{"formula": "alpha-FeSi2", "case": "scandium dissolved at low concentration", "xc": "DFT (r2SCAN)", "remark": "it replaces Si; with a chemical potential of -0.09 eV for the replaced atom", "solution energy relative to the elemental solute [eV]": 0.36}
{"formula": "Ni1 Pt1 Si2", "sg": "P21/m", "case": "bismuth dissolved at low concentration", "xc": "DFT (r2SCAN)", "remark": "it replaces Si", "dissolution energy at saturation [eV]": 2.03, "solute misfit volume [Å³ per solute atom]": 13.8}
{"formula": "wurtzite AlN", "sg": "P63mc", "case": "Ti(Al)–O(N) center", "xc": "PBE0", "remark": "at or just beyond a band edge in HSE06", "(2-/-) level relative to the valence band maximum [eV]": 5.99, "(2-/-) level's depth below the conduction band minimum [eV]": 0.33}
{"formula": "Ag1 Ga1 Se1 Te1(101) slab", "sg": "I212121", "case": "Te termination above Ga and, on the other side, Ag termination above Se", "xc": "r²SCAN+rVV10", "avg. surface energy γs [J/m^2]": 0.46, "half the trace of the mean surface stress tensor (tensile positive) [N/m]": 0.1}
{"formula": "Al1 Ho1 Pt1(100) slab", "sg": "Pnma", "case": "Ho termination above Al", "xc": "DFT (r2SCAN)", "E_vac − EF [eV]": 2.84}
{"formula": "tetragonal perovskite SrHfO3", "case": "point defect Li(Sr)", "xc": "hybrid DFT (HSE06)", "remark": "The perfect crystal gains by a distortion that a defect or a carrier set off in another calculation, so it is probably unstable at 0 K, and these numbers are for the undistorted form", "(-/+) level relative to the valence band maximum [eV]": 0.76, "(-/+) level's depth below the conduction band minimum [eV]": 4.97}
{"formula": "Y14ScIn", "sg": "P4/mmm", "case": "(001) surface, ending in Y2ScIn over 4 Y and, on the other side, ending in 4 Y over 4 Y and 4 Y", "xc": "DFT (r2SCAN)", "avg. surface energy γs [J/m^2]": 0.95, "half the trace of the mean surface stress tensor (tensile positive) [N/m]": 0.4}
{"formula": "Ge1 Mg2 O4", "sg": "Fd-3m", "case": "point defect Ge(i), in the growth that favours it most", "xc": "r²SCAN with HSE06 band edges", "remark": "further charges may be stable", "defect formation enthalpy with the Fermi energy at midgap [eV]": 4.66}
{"formula": "TiW", "sg": "Fd-3m", "case": "(110) surface, ending in TiW over TiW", "xc": "DFT (r2SCAN)", "E_vac − EF [eV]": 4.55}
{"formula": "Bi2 Ca1 O4", "sg": "C2/m", "case": "point defect Bi(i)", "xc": "hybrid DFT (HSE06)", "remark": "further charges may be stable", "(-/3+) level relative to the valence band maximum [eV]": 2.57, "(-/3+) level's depth below the conduction band minimum [eV]": 0.35, "(2-/-) level relative to the valence band maximum [eV]": 2.71, "(2-/-) level's depth below the conduction band minimum [eV]": 0.20, "(3-/2-) level relative to the valence band maximum [eV]": 2.81, "(3-/2-) level's depth below the conduction band minimum [eV]": 0.10}
{"formula": "dmitryivanovite (CaAl2O4)", "case": "point defect Ho(Ca), site 4e at 0.47 0.24 0.15", "xc": "r²SCAN with HSE06 band edges", "remark": "further charges may be stable", "unpaired electron count excluding 4f shells at charge +1": 0.00, "unpaired electron count excluding 4f shells at charge 0": 1}
{"formula": "Ge2 O5 Sr1(110) slab", "sg": "P-1", "case": "2 O termination above O", "xc": "DFT (r2SCAN)", "surface energy [J/m^2]": 0.50}
{"formula": "Hf3 P2", "sg": "Pnma", "case": "neutral point defect V(Hf), site 4c at 0.37 0.25 0.07, Hf-rich", "xc": "DFT (r2SCAN)", "defect formation enthalpy ΔHf [eV]": 2.16}
{"formula": "alpha-quartz SiO2", "case": "H(i)–Zr(Si) center", "xc": "PBE0", "binding energy of the complex (energy cost of separating the pair) for (Zr(Si)-H(i))⁺ formed from Zr(Si)⁰ + H(i)⁺ [eV]": 0.35, "binding energy of the complex (energy cost of separating the pair) for (Zr(Si)-H(i))⁻ formed from Zr(Si)⁰ + H(i)⁻ [eV]": 0.78}
{"formula": "ScNiSi", "sg": "Pnma", "case": "(101) surface, ending in Sc2Si over Ni", "xc": "DFT (r2SCAN)", "perpendicular relaxation of the outermost scandium atoms away from the slab's central plane [Å]": -0.06, "perpendicular relaxation of the outermost silicon atoms away from the slab's central plane [Å]": -0.14}
{"formula": "Cu1 Ga1 Hg2 Se4(001) slab", "sg": "I-42m", "case": "a half-occupied layer of Hg termination above 2 Se", "xc": "r²SCAN+rVV10", "perpendicular relaxation of the outermost mercury atoms away from the slab's central plane [Å]": -1.28}
{"formula": "A-La2O3", "case": "V(O)–Ge(La) center", "xc": "hybrid DFT (HSE06)", "binding energy of the complex (energy cost of separating the pair) for Fermi level at the host's own trapped hole's level [eV]": 0.40, "binding energy of the complex (energy cost of separating the pair) for Fermi level in the middle of the gap [eV]": 0.40, "binding energy of the complex (energy cost of separating the pair) for Fermi level at the conduction band minimum [eV]": 1.01, "binding energy of the complex (energy cost of separating the pair) for neutral pair from neutral constituents [eV]": 2.24}
{"formula": "Ba4 Br2 Si3(100) slab", "sg": "P21/c", "case": "Br termination above Br and Ba, from the bulk band edges", "xc": "hybrid DFT (HSE06)", "ionization potential (IP) [eV]": 3.96}
{"formula": "diamond-cubic Si", "sg": "Fd-3m", "case": "boron interstitial migration, 1- charge state", "xc": "hybrid DFT (HSE06)", "E_mig for 3D diffusion [eV]": 0.69}
{"formula": "Cu1 In1 Si1 Te4(100) slab", "sg": "I-4", "case": "a half-occupied layer of Te termination above a half-occupied layer of Te and CuInSi", "xc": "r²SCAN+rVV10", "perpendicular relaxation of the outermost tellurium atoms away from the slab's central plane [Å]": 0.03}
{"formula": "Cd1 Mg2 Se3", "sg": "Cc", "case": "point defect Al(Mg), site 4a at 0 0.08 0, in the growth that favours it most", "xc": "r²SCAN+rVV10 with HSE06 band edges", "E_form at the VBM (q = +1) [eV]": -1.87, "E_form at the VBM (q = 0) [eV]": 0.97}
{"formula": "ferrous pseudobrookite (FeTi2O5)", "case": "(100) surface, FeTi2O5 termination above FeTi2O5", "xc": "r²SCAN+U", "perpendicular relaxation of the outermost iron atoms away from the slab's central plane [Å]": -0.10, "perpendicular relaxation of the outermost titanium atoms away from the slab's central plane [Å]": -0.11}
{"formula": "Ge1 S2", "sg": "I-42d", "case": "point defect P(S)", "xc": "r²SCAN with HSE06 band edges", "emission FWHM at 300 K for hole capture in charge state -1 [eV]": 0.34}
{"formula": "Cs3 Pm1 Pr2 S6", "sg": "C2/m", "case": "point defect Ba(Cs), site 4g at 0 0.33 0, in the growth that favours it most", "xc": "r²SCAN+rVV10 with HSE06 band edges", "E_form at the VBM (q = +1) [eV]": -2.03, "E_form at the VBM (q = 0) [eV]": 0.93}
{"formula": "α′-Ga2S3", "sg": "Cc", "case": "point defect Si(Ga), site 4a at 0.16 0.4 0.49", "xc": "r²SCAN with HSE06 band edges", "remark": "further charges may be stable", "(-/+) level relative to the valence band maximum [eV]": 2.33, "(-/+) level's depth below the conduction band minimum [eV]": 0.61}
{"formula": "Bi1 Sb1 Te3", "sg": "R3m", "case": "point defect V(Sb), in the growth that favours it most", "xc": "r²SCAN+rVV10 with HSE06 band edges", "remark": "further charges may be stable", "defect formation enthalpy with the Fermi energy at midgap [eV]": 0.13}
{"formula": "Ca2Hf7O16", "sg": "R-3", "case": "(01-12) surface, ending in O over O, O, Hf and Ca, from the bulk band edges", "xc": "hybrid DFT (HSE06)", "conduction band minimum below the vacuum level [eV]": 1.94}
{"formula": "Mg3WO6", "sg": "R-3", "case": "Al on Mg's site, in the growth that favours it most", "xc": "r²SCAN with HSE06 band edges", "E_form at the VBM (q = +1) [eV]": -2.62, "E_form at the VBM (q = 0) [eV]": 1.30, "E_form at the VBM (q = -1) [eV]": 6.80}
{"formula": "o-HfO2", "sg": "Pca21", "case": "Y(Hf)–Ta(Hf) center", "xc": "hybrid DFT (HSE06)", "remark": "shallow levels aren't counted", "highest stable charge state q_max [e]": 1}
{"formula": "Al1 Mg1 O5 P1(100) slab", "sg": "P21/c", "case": "Mg termination above O", "xc": "DFT (r2SCAN)", "surface energy [J/m^2]": 1.25}
{"formula": "zinc-blende CdSe", "sg": "F-43m", "case": "point defect Sm(Cd)", "xc": "hybrid DFT (HSE06)", "remark": "4f levels left out", "(0/+) level relative to the valence band maximum [eV]": 1.51, "(0/+) level's depth below the conduction band minimum [eV]": 0.01}
{"formula": "Mo1 W3(001) slab", "sg": "P4/mmm", "case": "a half-occupied layer of WMo termination above 2 W", "xc": "DFT (r2SCAN)", "perpendicular relaxation of the outermost tungsten atoms away from the slab's central plane [Å]": -0.21, "perpendicular relaxation of the outermost molybdenum atoms away from the slab's central plane [Å]": -0.19}